{"formula": "ZrZn on CdSe(000-1)", "xc": "DFT-r2SCAN", "interfacial energy [J/m^2]": -0.24}
{"formula": "film of Zr on InGaAs2(001)", "xc": "DFT-r2SCAN", "interfacial energy [J/m^2]": -1.53}